DFT results

SiO₂(101) (α-cristobalite, single SiOH: 4.9 nm⁻²), C atom (in C2H3Cl2HfO2; bonded to 3 H and C) of the adsorbed product of the step O-HfCl3* + AcOH → O-HfCl2(OAc)* + HCl (earlier: HfCl4 binds at O-H and loses Cl as HCl), adsorbate coverage of 0.61 per nm² by HSE06 ΔSCF on r2SCAN+rVV10 geometries (remark: not checked against measurements; the product may have lower forms) => BE(C 1s) − BE(C 1s, C bonded to 3 H and C in AcOH gas) -0.23 eV
zinc-blende CdTe (F-43m), Pb on Cd's site, charge 0, atom: Te with 3 Cd at 2.83 Å and 1 Pb at 3.10 Å, 3.1 Å from the defect by r2SCAN ΔSCF (remark: such values missed their lab check, which had only other elements) => Te 3d core-level binding energy shift from the defect-free crystal -0.24 eV, Te 3d BE shift due to initial-state effects, relative to the perfect lattice -0.15 eV, ΔE_B(Te 3d) due to final-state effects (vs. the pristine host) -0.09 eV
HfCp(NH)Cl adsorbed on Hf/N-terminated HfN(100) by rev-vdW-DF2 => d(Hf_ads–N_surf), shortest 2.21 Å, nearest-neighbor distance from adsorbate Hf to surface Hf 3.08 Å, d(Cl_ads–Hf_surf), shortest 2.62 Å, d(N_ads–Hf_surf), shortest 2.09 Å, maximum Hf–C bond distance in the adsorbate 2.53 Å, d_max(C-C) within the adsorbate 1.44 Å
zinc blende Zn0.67Mg0.33O with Sr on 4.17% of the cation sites, stress-free, one quasi-random Zn30Mg16Sr2O48 cell by HSE06 on r2SCAN+rVV10 geometries (remark: not checked against measurements) => energy difference from the wurtzite phase, E − E_wurtzite 33.4 meV per formula unit
Ge(110):H (1 H per top Ge), etch step (*Ge)(*GeH)2GeH + H2(g) → (*GeH)2GeH2 + *GeH (H2 breaking the Ge-Ge back bond), 1.36 nm² surface cell by r2SCAN+rVV10 => Ge-H bond length at the saddle point, shorter of two new bonds 1.93 Å, Ge-H distance at the TS (longer of the two bonds formed) 2.36 Å, scissile H–H bond length in the transition-state geometry 0.82 Å, scissile Ge–Ge bond length in the transition-state geometry 3.46 Å, lower limit on the imaginary-mode frequency ν_i at the saddle point 606 cm^-1
amorphous indium gallium zinc oxide with an atomic ratio of In:Ga:Zn = 1:1:2, O atom (bonded to 1 In, 1 Ga and 1 Zn; 2.93 Å from the defect) at interstitial H (charge -1; as H on metal; nearest metals Ga at 1.7 Å, Zn at 2.2 Å, In at 2.2 Å, Zn at 2.8 Å and In at 3.1 Å) by r²SCAN (remark: not checked against measurements; a learned potential made the glass; usually not the lowest form at this charge; without the cell's charged background, about 0.2 eV higher per unit of positive charge; with the core hole its sign may differ) => initial-state chemical shift of the O 1s binding energy from its mean in the defect-free film -0.18 eV, ΔE_B(O 1s, initial state) with respect to the same site in the defect-free cell 0.11 eV
GaN (P63mc), ordered alloy with Sc on 1 of 6 Ga sites, wurtzite structure, neutral Ga5ScN6 cell of symmetry P31m, in shear on (10-10) along [-12-10], other stresses relaxed by r²SCAN => volumetric strain at a shear strain of 21% -1.8 %, volumetric strain at a shear strain of 24.5% -2.6 %, volumetric strain at a shear strain of 26.3% -3.0 %, volumetric strain at a shear strain of 28% -3.5 %, volumetric strain at a shear strain of 29.8% -4.1 %, volumetric strain at a shear strain of 31.5% -4.7 %
Si₀.₅Ge₀.₅(100) with every Si–Ge dimer saturated by OH (on Si) and H (on Ge), adjacent dimers in a row oppositely oriented, Mo atom (in F6Mo; bonded to 6 F, and to Ge of the surface) of reacted MoF6 (split into F5Mo (on Ge) and F (on Si)), adsorbate coverage of 0.82 per nm² by HSE06 ΔSCF on r2SCAN+rVV10 geometries (remark: not checked against measurements; one random arrangement of the alloy; other products may be lower; less sure, as electrons probably drifted into a level that the hole pulls down; functionals disagree widely; less sure for a transition metal in a compound) => shift in Mo 3d5/2 core ionisation energy relative to molybdenum attached to 6 F in MoF₆ gas -7.88 eV
cubic carborundum (SiC) (F-43m), Nb_Si at the Si core of the 90° Shockley partial dislocation, Burgers vector 1/6⟨112⟩, line along ⟨110⟩, glide plane (111), core structure: glide set, with the double-period reconstruction, one defect per 12.3 Å of line by r²SCAN (remark: this method missed its lab check in Si) => segregation energy to the dislocation with E_F at VBM + 0.52 eV, sign chosen so that positive means attraction 0.96 eV, segregation energy to the dislocation with E_F at VBM + 1.72 eV, sign chosen so that positive means attraction 1.31 eV
bare (110)-oriented Mo, band of the C-H stretch of CH3 bonded to N (the higher in wavenumber of 2 such; 2 modes per cell) at the reacting site after the step SiMe3(NMe2) → SiMe3* + NMe2*, cell area 1.1 nm² by GGA-PBEsol (remark: not checked against measurements; the product may have lower forms) => infrared band strength per cell for out-of-plane polarisation 43 km/mol
reaction Zr(N(CH3)2)3(Cp)* → Zr(CH3NCH2)(N(CH3)2)2(Cp)* + H* on Al-terminated D023-ZrAl3(110) by rev-vdW-DF2 => C-H separation at the saddle point for the dissociating bond 1.54 Å, imaginary frequency of the transition state (magnitude, rigid slab) 989 cm^-1, Bader charge on the adsorbate in the transition state (net) -1.51 e, E_ZPE(TS) − E_ZPE(IS) -0.15 eV
Ni(111) (clean surface), ordered monolayer of the thiol C11H24S (R-SH → RS* + ½ H2, R = undecyl), molecules packed at 5.5 per nm², 2 to a cell by rev-vdW-DF2 (remark: this kind of calculation missed its lab check; such changes were mostly too negative) => work function shift relative to the uncoated surface -1.90 eV
the reactant complex of the gas-phase abstraction Ru(acac)2(CO)2 + OH → Ru(CH3C(O)CHC(CH2)O)(acac)(CO)2 + H2O, doublet; acac: acetylacetonate by PW6B95-D3(BJ)//ωB97X-D3(BJ) (remark: not checked against measurements) => enthalpy minus the summed enthalpies of the isolated reactants, all at 298 K -43.4 kJ/mol
beta-Si₃N₄ (0001) (clean surface), Cl atom (bonded to Ta; Cl-Ta 2.30 Å) of intact adsorbed TaCl5, adsorbate coverage of 0.67 per nm² by r2SCAN on r2SCAN+rVV10 geometries (remark: the surface is metastable, as it has a lower form; partly dissociated, with a bond stretched by over 18%) => ground-state QTAIM charge of Cl -0.51 e
Cl-covered (6.9 atoms/nm²), Al/Rh-terminated RhAl(110) surface with one H adatom added, surface cell area 1.01 nm² by rev-vdW-DF2 => d(H_ads–Rh_surf), shortest 1.80 Å, d(H_ads–Al_surf), shortest 1.91 Å
low-density amorphous structure of InGaZnO₄ at 5.24 grams per cubic centimetre, Zn atom (bonded to 5 O; 3.42 Å from the defect) at interstitial H (charge +1; as a hydroxyl; nearest metals Ga at 2.4 Å, In at 2.6 Å, Zn at 2.7 Å, Ga at 2.9 Å and Zn at 3.4 Å) by HSE06 on r2SCAN geometries (remark: such values missed their lab check; a learned potential made the glass) => nuclear quadrupole coupling constant C_Q of ⁶⁷Zn 17.3 MHz
slab of Al₀.₂₅Ga₀.₇₅N with Si₃N₄-covered polar faces, N atom (bonded to 2 Si at 1.72 to 1.76 Å and 1 Ga at 1.97 Å; 0.0 Å from the defect's centre; 1.3 Å into the amorphous Si3N4 from the interface at the metal face (0001) of Al0.25Ga0.75N) at an N dangling bond (backed by two Si and one Ga) (charge +1; 1.3 Å into the amorphous Si3N4 from the interface at the metal face (0001) of Al0.25Ga0.75N) in a stack by r2SCAN ΔSCF on HSE06 geometries (remark: atoms' shifts narrowly missed their lab check; one small model of the interface; includes a wider rearrangement of the stack; includes this model's interface dipole) => N 1s binding energy shift referenced to the average in the interior of defect-free Al₀.₂₅Ga₀.₇₅N 0.34 eV
beta-gallia (C2/m), H at an interstitial site neighboring Zn on the Ga site, charge +1, spin 1/2, on the Ga site with 4 O at a mean 1.84 Å, about C1 symmetry, nucleus: Ga with 4 O at 1.82 to 1.87 Å, 3.25 Å from the atom with the most spin by r2SCAN on HSE06 geometries (remark: the isotropic part lacks core polarization; in a test radical the isotropic part was over 25% off the all-electron value) => A_iso(⁶⁹Ga) -29.0 MHz, axial hyperfine coupling constant b of ⁶⁹Ga (with A∥ = a + 2b) 0.68 MHz
Ge dangling bond with two Ge and one Si back-bond near the SiO₂/Si₀.₂₅Ge₀.₇₅(001) interface, the Si₀.₂₅Ge₀.₇₅ relaxed, 0.5 Å into the Si0.25Ge0.75 from interface 2, total charge 0, reaction: Ge-H + HF → Ge-F + H2 by RPBE (remark: one path at one site in one model; not checked against measurements) => activation energy of the forward reaction 1.49 eV
reaction RhCp(CO)2* → Rh(CO)2* + (Cp)* on Rh(100) by r2SCAN+rVV10//rev-vdW-DF2 (remark: the same calculation in rev-vdW-DF2 missed its lab check) => E_TS relative to the gas-phase reactant -4.44 eV
Ge-doped ZnO (P63mc, 2.08% of Zn sites substituted, 8.8×10²⁰ cm⁻³), regular array of uncharged dopant atoms, r2SCAN-optimized cell of the undoped host, site point group 3m by r²SCAN (remark: the same calculation in HSE06 missed its lab check) => SOC-induced change in the optical effective mass (undoped host, rigid-band approximation, same electron concentration) 0.0 %
InAl3P4 (P-43m), interstitial Zn, an ordered alloy by r²SCAN => nearest-neighbor Zn-P distance (charge state +2) 2.35 Å, nearest-neighbor Zn-Al distance (charge state 0) 2.52 Å
phosphorus-doped γ-InSe, R3m, with P substituting for 3.12% of the Se atoms (5.3×10²⁰ /cm³), bulk layered crystal, periodic neutral dopants, site beside 3 In (lower half of its layer, along z), undoped r2SCAN+rVV10 lattice, site symmetry 3m, no SOC by TASK on r2SCAN+rVV10 geometries (remark: the same calculation in HSE06 missed its lab check; another form is close in energy, and other methods may prefer it) => calculated change in the gap between the host-like VBM and CBM on doping -0.084 eV
fluorine adatom defect on an unsupported 2H-WSe₂ monolayer with 4% in-plane biaxial tensile strain by HSE (remark: such values missed their lab check) => charge-state transition level (0/1-) referenced to the VBM 0.83 eV, charge-state transition level (0/1-) under the CBM 0.65 eV, vacuum-referenced (0/-1) charge transition level -4.76 eV